Calculations on Ge2MnReO6 [Fm-3m] with r2SCAN-L (remark: doubtful) yield a theoretical band gap of 0.00 eV.
Calculations on Ba1 Cr1 O6 Sn1 Sr1 [F$\bar{4}$3m, cubic] (-1.5% biaxial strain in the (001) plane) with HSE06 hybrid DFT yield a max. atomic spin moment m$_{s}$ of 1.962 μ_B.
With DFT-LDA, we obtain for PbVS3 [Cmc21] (spins alternating (100) planes) a net magnetization of 0.00 μB per atom.
With HSE06+BSE, we obtain for Al1 O4 V1 [I4$_{1}$/amd, tetragonal] (on the lattice of ScVO4) a binding energy E$_{b}$ of the lowest-energy direct exciton of 1.599 eV, an optical gap (lowest bright exciton) of 3.093 eV, a R(589 nm) of 14.29 % and a real part of the complex refractive index at 589 nm of 2.215.
With rev-vdW-DF2, we obtain for S5 Sn1 Te1 V2 [P3m1, trigonal] (+1.5% biaxial strain in the (0001) plane) a density of states within about 0.2 eV of the Fermi energy of 0.547 states/eV per atom, a spin polarisation near the Fermi level of -47.76 %, a max. atomic spin moment m$_{s}$ of 0.714 μ_B, an energy difference ΔE with respect to the unstrained lattice of 4.508 meV per atom and a mean biaxial stress (tension positive) of 2.445 GPa.
With BEEF-vdW, we obtain for Ag1 Cu7 [Fm$\bar{3}$m, cubic] (on the lattice of Pd7Ag) an incompressibility of 33 GPa.
With r2SCAN meta-GGA, we obtain for Al4 Au2 Cu1 [C2/m, monoclinic] (at 1 GPa) (remark: doubtful: it relaxed to a cell whose proportions differ from the given one's by over 8%) a cell volume per atom of 16.4 Å³ per atom.
With DFT (PBEsol), we obtain for O5 Sc2 Si1 [Pnma, orthorhombic] a cell volume per atom of 12.7 Å³ per atom.
Calculations on Al3 Co3 Nb1 Ta1 [P4mm, tetragonal] (+2% biaxial strain in the (001) plane) with r2SCAN meta-GGA yield a cell volume per atom of 13.9 Å³ per atom.
Calculations on Ag1 I4 Li2 Na1 [Aem2, orthorhombic] with HSE06 hybrid DFT yield a cell volume per atom of 36.4 Å³ per atom.
Calculations on Co1 Ni3 Pt2 Si6 [P4mm, tetragonal] with DFT (PBEsol) yield a R(589 nm) of 50.54 %, a real part of the complex refractive index at 589 nm of 3.527, an extinction coefficient κ (λ = 589 nm) of 2.833, a real part of the complex refractive index at 193 nm of 1.869 and an extinction coefficient κ (λ = 193 nm) of 2.519.
With DFT (PBEsol), we obtain for Al1 B1 Ga4 N6 [R3, rhombohedral] a m$_{h}$* (harmonic average over directions) of 0.667 m_e, an arithmetic mean of the Voigt and Reuss shear moduli of 125.6 GPa, a VRH-averaged elastic modulus E of 313.9 GPa, an elastic stiffness coefficient c$_{11}$ of 391.6 GPa and an elastic stiffness coefficient c$_{12}$ of 138.4 GPa.
With DFT-LDA, we obtain for Cd2Zn3S2Te3 [R3m] (+2% biaxial strain in the (0001) plane) (remark: doubtful: the gap is so narrow that the bands may be crossed or inverted) a theoretical band gap of 0.05 eV.
With DFT (PBEsol), we obtain for Co4 Cu8 Fe1 [C2/m, monoclinic] (at 8 GPa) a unit-cell edge length a of 7.871 angstrom, a unit cell dimension b of 3.441 angstrom, a lattice parameter c of 10.24 angstrom, a calculated density of 9.617 g/cm3, a nearest-neighbor distance averaged over all atoms of 2.421 angstrom and an average Cu-site bond length (12 nearest neighbors) of 2.471 angstrom.
Calculations on S1 V1 [F$\bar{4}$3m, cubic] with DFT (PBEsol) yield a density of states within about 0.2 eV of the Fermi energy of 0.682 states/eV per atom, an average electron speed at the Fermi level of 3.334 10⁵ m/s, a spin polarisation near the Fermi level of 22.52 %, a max. atomic spin moment m$_{s}$ of 1.865 μ_B and a total-energy difference E − E_Pnma of 455.1 meV per atom.
Calculations on Bi2 Ca1 O8 Sn1 [Cmmm, orthorhombic] with r2SCAN meta-GGA yield an arithmetic mean of the Voigt and Reuss shear moduli of 65.59 GPa, a VRH-averaged elastic modulus E of 170.8 GPa, a Poisson's ratio ν$_{H}$ in the Hill approximation of 0.302, a polycrystalline longitudinal elastic wave velocity v$_{l}$ of 5.690 km/s, a polycrystalline shear wave velocity of 3.031 km/s and a θ$_{D}$^el of 421.8 K.
Calculations on Ru7 V1 [Fm$\bar{3}$m, cubic] (on the lattice of VNi7) with MACE-MPA-0 (machine-learned potential) yield an arithmetic mean of the Voigt and Reuss shear moduli of 262.5 GPa, a VRH-averaged elastic modulus E of 709.1 GPa, an elastic stiffness coefficient c$_{11}$ of 1044 GPa, an elastic stiffness coefficient c$_{12}$ of 663.4 GPa, an elastic stiffness coefficient c$_{44}$ of 325.7 GPa and a Poisson's ratio ν$_{H}$ in the Hill approximation of 0.350.
With r2SCAN meta-GGA, we obtain for Hf1 La3 N2 [I4/mmm, tetragonal] a ΔE$_{f}$ of -1.07 eV atom⁻¹.
Calculations on Ge3 Si4 Sn1 [Cmm2, orthorhombic] with r2SCAN meta-GGA yield a ΔE$_{f}$ of 0.07 eV atom⁻¹.
With HSE06 hybrid DFT, we obtain for Ni3 Sn4 [C2/m, monoclinic] (-3.6% uniaxial strain along [100], other dimensions held) (remark: doubtful: the average over energy may be far from the value at the Fermi level itself, and can even change the other way) a density of states within about 0.2 eV of the Fermi energy of 0.305 states/eV per atom.
Calculations on Co7 Cu1 [P$\bar{6}$m2, hexagonal] with PBEsol+DMFT yield a largest local d moment surviving at long times in the paramagnet of 0.853 μ_B, a largest unscreened (instantaneous) d-shell local moment of 1.627 μ_B and a quasiparticle mass enhancement 1/Z of 2.414.
With HSE06 hybrid DFT, we obtain for La3O [P6322] a theoretical band gap of 0.00 eV.
Calculations on Ca1 O2 Sr1 [R$\bar{3}$m, rhombohedral] (+2% biaxial strain in the (0001) plane, other dimensions held) with r2SCANh yield a theoretical minimum direct band gap of 4.971 eV.
Calculations on C1 Te2 [Cmce, orthorhombic] (at 4 GPa) with HISS yield a density of states within about 0.2 eV of the Fermi energy of 0.092 states/eV per atom.
Calculations on Mg1 O6 Sn5 [P4mm, tetragonal] (-1% biaxial strain in the (001) plane) with r2SCAN+D3(BJ) yield a lattice strain perpendicular to the (001) planes of 0.908 %.
With SevenNet-l3i5 (machine-learned potential), we obtain for Co1 Si2 Ti1 Zr1 [I$\bar{4}$m2, tetragonal] a cell volume per atom of 15.3 Å³ per atom.
Calculations on Co2 Cu5 [R$\bar{3}$m, rhombohedral] with optPBE-vdW yield a net magnetization of 0.45 μB per atom.
Calculations on Al3 Ir2 Ru1 Sc3 [P$\bar{6}$2m, hexagonal] with r2SCAN meta-GGA yield a cell volume per atom of 16.7 Å³ per atom.
With SevenNet-l3i5 (machine-learned potential), we obtain for Hf1 Sb1 Sr1 [I4/mmm, tetragonal] a cell volume per atom of 29.3 Å³ per atom.
Calculations on wurtzite CdO [P63mc] (-1% uniaxial strain along [11-20]) with PET-OMat-S (machine-learned potential) yield an energy difference ΔE with respect to the unstrained lattice of 0.333 meV per atom and a stress along the uniaxial loading direction (positive for tension) of -0.646 GPa.
With r2SCAN meta-GGA, we obtain for cubic GeTiO$_{3}$ an electron effective mass m* of 0.29 m_e.
Calculations on Ca1 O6 Pt2 Sr1 [C2/m, monoclinic] with r2SCAN meta-GGA yield an electron effective mass m* of 1.14 m_e.